First-principles data

- W substituting for Sc at the Σ5 (210)[001] symmetric tilt grain boundary in L12 Al₃Sc, 2.68 solute atoms per nm²: r2SCAN nearest-neighbor W-Al distance (shortest) 2.66 angstrom, dilation normal to the GB plane relative to the clean GB -0.01 angstrom